Simulation summary

* low-density non-crystalline InGaZnO₄ (mass density 5.24 g/cm³), O atom (bonded to 2 In and 2 Zn; 3.39 Å from the defect) at an O vacancy holding one H (charge -1; as H on metal; the missing O was bonded to 1 In, 2 Ga and 1 Zn; nearest metals Zn at 1.6 Å, In at 2.0 Å, Ga at 2.3 Å, In at 3.2 Å and Ga at 3.4 Å): r²SCAN (remark: not checked against measurements; a learned potential made the glass; it may ionize in a larger cell; metals trap two of the electrons, and in HSE06 such forms are almost never as stable as charge +1; without the cell's charged background, about 0.2 eV higher per unit of positive charge; with the core hole its sign may differ) O 1s binding energy shift in the initial-state approximation, relative to the O mean in the pristine film -0.39 eV, initial-state chemical shift of the O 1s XPS binding energy from the same atom's defect-free value -0.09 eV
* amorphous In-Ga-Zn oxide (In:Ga:Zn = 2:1:3), O atom (bonded to 2 In and 1 Ga; 2.87 Å from the defect) at an O vacancy holding one H (charge -1; as H on metal; the missing O was bonded to 1 In, 1 Ga and 2 Zn; nearest metals In at 1.9 Å, Ga at 1.9 Å, Zn at 2.4 Å, Zn at 2.4 Å and Zn at 3.4 Å): r²SCAN (remark: not checked against measurements; a learned potential made the glass; it may ionize in a larger cell; metals trap two of the electrons, and in HSE06 such forms are almost never as stable as charge +1; without the cell's charged background, about 0.2 eV higher per unit of positive charge; with the core hole its sign may differ) O 1s binding energy shift in the initial-state approximation, relative to the O mean in the pristine film 0.47 eV, initial-state chemical shift of the O 1s XPS binding energy from the same atom's defect-free value 0.24 eV
* amorphous form of In₂O₃, O atom (bonded to 3 In; 1.69 Å from the defect) at interstitial H (charge -1; as a hydroxyl; nearest metals In at 2.2 Å, In at 2.4 Å, In at 2.5 Å, In at 3.0 Å and In at 3.4 Å): r²SCAN (remark: not checked against measurements; a learned potential made the glass; it may ionize in a larger cell; metals trap two of the electrons, and in HSE06 such forms are almost never as stable as charge +1; without the cell's charged background, about 0.2 eV higher per unit of positive charge; with the core hole its sign may differ) O 1s binding energy shift in the initial-state approximation, relative to the O mean in the pristine film -0.13 eV, initial-state chemical shift of the O 1s XPS binding energy from the same atom's defect-free value 0.04 eV
* amorphous 5:1:6 indium-gallium-zinc oxide, O atom (bonded to 1 In and 3 Zn; 3.09 Å from the defect) at an O vacancy holding one H (charge -1; as H on metal; the missing O was bonded to 1 In, 1 Ga and 2 Zn; nearest metals Zn at 2.0 Å, In at 2.1 Å, Zn at 2.3 Å, Ga at 2.4 Å and Zn at 2.9 Å): r²SCAN (remark: not checked against measurements; a learned potential made the glass; it may ionize in a larger cell; metals trap two of the electrons, and in HSE06 such forms are almost never as stable as charge +1; without the cell's charged background, about 0.2 eV higher per unit of positive charge; with the core hole its sign may differ) O 1s binding energy shift in the initial-state approximation, relative to the O mean in the pristine film 0.10 eV, initial-state chemical shift of the O 1s XPS binding energy from the same atom's defect-free value 0.05 eV
* amorphous 1:3:2 indium-gallium-zinc oxide, O atom (bonded to 1 In, 1 Ga and 1 Zn; 3.58 Å from the defect) at interstitial H (charge +1; as a hydroxyl; nearest metals Zn at 2.4 Å, Zn at 2.5 Å, In at 2.6 Å, Zn at 2.7 Å and Zn at 3.0 Å): r²SCAN (remark: not checked against measurements; a learned potential made the glass; without the cell's charged background, about 0.2 eV higher per unit of positive charge; with the core hole its sign may differ) O 1s binding energy shift in the initial-state approximation, relative to the O mean in the pristine film -0.52 eV, initial-state chemical shift of the O 1s XPS binding energy from the same atom's defect-free value -0.03 eV
* amorphous 2:1:1 indium-gallium-zinc oxide, O atom (neighbours Ga at 1.80 Å (which has 4 O), Zn at 1.91 Å (4 O), In at 2.19 Å (5 O); 2.47 Å from the defect) at interstitial H (charge -1; as H on metal; nearest metals In at 1.8 Å, Zn at 2.0 Å, In at 2.8 Å, In at 2.9 Å and Ga at 2.9 Å): r²SCAN (remark: not checked against measurements; a learned potential made the glass; usually not the lowest form at this charge; without the cell's charged background, about 0.2 eV higher per unit of positive charge; with the core hole its sign may differ) O 1s binding energy shift in the initial-state approximation, relative to the O mean in the pristine film -0.44 eV, initial-state chemical shift of the O 1s XPS binding energy from the same atom's defect-free value -0.72 eV
* amorphous 3:1:2 indium-gallium-zinc oxide, O atom (bonded to 3 In and 1 Zn; 3.88 Å from the defect) at an O vacancy holding one H (charge -1; as H on metal; the missing O was bonded to 2 In and 1 Ga; nearest metals Ga at 1.8 Å, In at 2.2 Å, In at 2.4 Å, Ga at 3.4 Å and Zn at 3.5 Å): r²SCAN (remark: not checked against measurements; a learned potential made the glass; it may ionize in a larger cell; metals trap two of the electrons, and in HSE06 such forms are almost never as stable as charge +1; without the cell's charged background, about 0.2 eV higher per unit of positive charge; with the core hole its sign may differ) O 1s binding energy shift in the initial-state approximation, relative to the O mean in the pristine film 0.00 eV, initial-state chemical shift of the O 1s XPS binding energy from the same atom's defect-free value -0.38 eV
* amorphous In-Ga-Zn oxide (In:Ga:Zn = 1:1:4), O atom (bonded to 1 In, 1 Ga and 2 Zn; to 1 In, 1 Ga and 1 Zn without the defect; 3.53 Å from the defect) at interstitial H (charge -1; as a hydroxyl; nearest metals Ga at 2.5 Å, Zn at 2.7 Å, In at 2.8 Å, Ga at 3.4 Å and Zn at 3.6 Å): r²SCAN (remark: not checked against measurements; a learned potential made the glass; metals trap two of the electrons, and in HSE06 such forms are almost never as stable as charge +1; includes a lasting rearrangement of the glass; without the cell's charged background, about 0.2 eV higher per unit of positive charge; with the core hole its sign may differ) O 1s binding energy shift in the initial-state approximation, relative to the O mean in the pristine film 0.98 eV, initial-state chemical shift of the O 1s XPS binding energy from the same atom's defect-free value 0.87 eV
* amorphous 1:3:6 indium-gallium-zinc oxide, O atom (bonded to 1 Ga and 3 Zn; 2.34 Å from the defect) at interstitial H (charge -1; as a hydroxyl; nearest metals Zn at 2.4 Å, Ga at 2.4 Å, Zn at 2.6 Å, Ga at 2.9 Å and Zn at 3.2 Å): r²SCAN (remark: not checked against measurements; a learned potential made the glass; it may ionize in a larger cell; metals trap two of the electrons, and in HSE06 such forms are almost never as stable as charge +1; without the cell's charged background, about 0.2 eV higher per unit of positive charge; with the core hole its sign may differ) O 1s binding energy shift in the initial-state approximation, relative to the O mean in the pristine film 0.38 eV, initial-state chemical shift of the O 1s XPS binding energy from the same atom's defect-free value 0.00 eV
* amorphous 2:1:2 indium-gallium-zinc oxide, O atom (bonded to 1 Ga and 3 Zn; 3.09 Å from the defect) at an O vacancy holding one H (charge -1; as H on metal; the missing O was bonded to 2 In and 2 Zn; nearest metals Zn at 2.0 Å, In at 2.1 Å, In at 2.3 Å, Zn at 2.4 Å and Ga at 2.7 Å): r²SCAN (remark: not checked against measurements; a learned potential made the glass; it may ionize in a larger cell; metals trap two of the electrons, and in HSE06 such forms are almost never as stable as charge +1; without the cell's charged background, about 0.2 eV higher per unit of positive charge; with the core hole its sign may differ) O 1s binding energy shift in the initial-state approximation, relative to the O mean in the pristine film -0.24 eV, initial-state chemical shift of the O 1s XPS binding energy from the same atom's defect-free value -0.09 eV
* amorphous Ga-Zn oxide (Ga:Zn = 2:1), O atom (bonded to 3 Ga; 2.94 Å from the defect) at an O vacancy (charge 0; the missing O was bonded to 3 Ga; nearest metals Ga at 1.4 Å, Ga at 1.6 Å, Ga at 2.3 Å, Ga at 3.4 Å and Zn at 3.4 Å): r²SCAN (remark: not checked against measurements; a learned potential made the glass; with the core hole its sign may differ) O 1s binding energy shift in the initial-state approximation, relative to the O mean in the pristine film 0.99 eV, initial-state chemical shift of the O 1s XPS binding energy from the same atom's defect-free value 0.06 eV
* amorphous 1:1:2 indium-gallium-zinc oxide, O atom (bonded to 2 In, 1 Ga and 1 Zn; 2.99 Å from the defect) at an O vacancy (charge +2; the missing O was bonded to 1 In, 1 Ga and 2 Zn; nearest metals Zn at 2.4 Å, Zn at 2.4 Å, Ga at 2.6 Å, Zn at 3.3 Å and Ga at 3.4 Å): r²SCAN (remark: not checked against measurements; a learned potential made the glass; includes a lasting rearrangement of the glass; without the cell's charged background, about 0.2 eV higher per unit of positive charge; with the core hole its sign may differ) O 1s binding energy shift in the initial-state approximation, relative to the O mean in the pristine film 0.04 eV, initial-state chemical shift of the O 1s XPS binding energy from the same atom's defect-free value -0.25 eV
* amorphous In-Ga oxide (In:Ga = 1:2), O atom (bonded to 1 In and 2 Ga; 3.77 Å from the defect) at interstitial H (charge +1; as a hydroxyl; nearest metals Ga at 2.4 Å, Ga at 2.5 Å, In at 2.6 Å, In at 2.9 Å and In at 3.1 Å): r²SCAN (remark: not checked against measurements; a learned potential made the glass; without the cell's charged background, about 0.2 eV higher per unit of positive charge; with the core hole its sign may differ) O 1s binding energy shift in the initial-state approximation, relative to the O mean in the pristine film 0.33 eV, initial-state chemical shift of the O 1s XPS binding energy from the same atom's defect-free value 0.03 eV
* amorphous 1:4:1 indium-gallium-zinc oxide, O atom (neighbours Ga at 1.80 Å (which has 4 O), Ga at 1.92 Å (6 O), Ga at 1.93 Å (5 O)), defect-free, quenched sample 2: r²SCAN (remark: not checked against measurements; a learned potential made the glass) O 1s binding energy shift in the initial-state approximation, relative to the O mean in the pristine film -0.56 eV
* amorphous indium-zinc oxide (1:3 In:Zn), O atom (bonded to 2 In and 2 Zn; 3.61 Å from the defect) at an O vacancy (charge 0; the missing O was bonded to 1 In and 3 Zn; nearest metals Zn at 1.7 Å, In at 1.9 Å, Zn at 2.1 Å, Zn at 2.4 Å and Zn at 3.2 Å): r²SCAN (remark: not checked against measurements; a learned potential made the glass; it may ionize in a larger cell; with the core hole its sign may differ) O 1s binding energy shift in the initial-state approximation, relative to the O mean in the pristine film -0.20 eV, initial-state chemical shift of the O 1s XPS binding energy from the same atom's defect-free value 0.01 eV
* amorphous In-Ga oxide (In:Ga = 1:5), O atom (bonded to 2 Ga; to 1 In and 2 Ga without the defect; 2.36 Å from the defect) at an O vacancy (charge +2; the missing O was bonded to 3 Ga; nearest metals Ga at 2.0 Å, Ga at 2.2 Å, Ga at 2.3 Å, Ga at 3.2 Å and Ga at 3.9 Å): r²SCAN (remark: not checked against measurements; a learned potential made the glass; without the cell's charged background, about 0.2 eV higher per unit of positive charge; with the core hole its sign may differ) O 1s binding energy shift in the initial-state approximation, relative to the O mean in the pristine film 0.07 eV, initial-state chemical shift of the O 1s XPS binding energy from the same atom's defect-free value 0.12 eV
* amorphous Ga-Zn oxide (Ga:Zn = 5:1), O atom (bonded to 3 Ga; 3.94 Å from the defect) at interstitial H (charge +1; as a hydroxyl; nearest metals Zn at 2.4 Å, Ga at 2.6 Å, Ga at 2.6 Å, Zn at 2.8 Å and Zn at 2.8 Å): r²SCAN (remark: not checked against measurements; a learned potential made the glass; without the cell's charged background, about 0.2 eV higher per unit of positive charge; with the core hole its sign may differ) O 1s binding energy shift in the initial-state approximation, relative to the O mean in the pristine film 0.02 eV, initial-state chemical shift of the O 1s XPS binding energy from the same atom's defect-free value 0.03 eV
* amorphous 4:1:1 indium-gallium-zinc oxide, O atom (bonded to 3 In; 3.84 Å from the defect) at an O vacancy (charge +2; the missing O was bonded to 4 In; nearest metals In at 2.2 Å, In at 2.2 Å, In at 2.7 Å, In at 3.4 Å and In at 3.7 Å): r²SCAN (remark: not checked against measurements; a learned potential made the glass; includes a lasting rearrangement of the glass; without the cell's charged background, about 0.2 eV higher per unit of positive charge; with the core hole its sign may differ) O 1s binding energy shift in the initial-state approximation, relative to the O mean in the pristine film -0.53 eV, initial-state chemical shift of the O 1s XPS binding energy from the same atom's defect-free value -0.34 eV
* amorphous 10:1:1 indium-gallium-zinc oxide, O atom (bonded to 3 In and 1 Zn; 3.19 Å from the defect) at an O vacancy (charge 0; the missing O was bonded to 3 In; nearest metals In at 2.0 Å, In at 2.1 Å, In at 2.3 Å, In at 2.9 Å and Zn at 3.2 Å): r²SCAN (remark: not checked against measurements; a learned potential made the glass; it may ionize in a larger cell; with the core hole its sign may differ) O 1s binding energy shift in the initial-state approximation, relative to the O mean in the pristine film 0.31 eV, initial-state chemical shift of the O 1s XPS binding energy from the same atom's defect-free value 0.05 eV
* amorphous indium-zinc oxide (1:1 In:Zn), O atom (bonded to 1 In and 3 Zn; to 1 In and 2 Zn without the defect; 3.71 Å from the defect) at interstitial H (charge -1; as H on metal; nearest metals Zn at 1.6 Å, In at 1.9 Å, Zn at 2.4 Å, Zn at 2.7 Å and In at 2.8 Å): r²SCAN (remark: not checked against measurements; a learned potential made the glass; usually not the lowest form at this charge; without the cell's charged background, about 0.2 eV higher per unit of positive charge; with the core hole its sign may differ) O 1s binding energy shift in the initial-state approximation, relative to the O mean in the pristine film 0.12 eV, initial-state chemical shift of the O 1s XPS binding energy from the same atom's defect-free value 0.28 eV
* amorphous In-Ga oxide (In:Ga = 2:1), O atom (bonded to 1 In and 2 Ga; to 1 In and 3 Ga without the defect; 3.64 Å from the defect) at interstitial H (charge -1; as a hydroxyl; nearest metals In at 2.4 Å, In at 2.5 Å, In at 2.6 Å, Ga at 2.8 Å and In at 3.1 Å): r²SCAN (remark: not checked against measurements; a learned potential made the glass; the structure isn't a minimum in HSE06; it may ionize in a larger cell; metals trap two of the electrons, and in HSE06 such forms are almost never as stable as charge +1; without the cell's charged background, about 0.2 eV higher per unit of positive charge; with the core hole its sign may differ) O 1s binding energy shift in the initial-state approximation, relative to the O mean in the pristine film -0.37 eV, initial-state chemical shift of the O 1s XPS binding energy from the same atom's defect-free value -0.23 eV
* amorphous indium-gallium oxide (3:1 In:Ga), O atom (bonded to 1 In and 2 Ga; 2.94 Å from the defect) at interstitial H (charge -1; as a hydroxyl; nearest metals Ga at 2.4 Å, Ga at 2.5 Å, In at 2.7 Å, Ga at 2.8 Å and In at 3.0 Å): r²SCAN (remark: not checked against measurements; a learned potential made the glass; it may ionize in a larger cell; metals trap two of the electrons, and in HSE06 such forms are almost never as stable as charge +1; includes a lasting rearrangement of the glass; without the cell's charged background, about 0.2 eV higher per unit of positive charge; with the core hole its sign may differ) O 1s binding energy shift in the initial-state approximation, relative to the O mean in the pristine film 0.01 eV, initial-state chemical shift of the O 1s XPS binding energy from the same atom's defect-free value -0.06 eV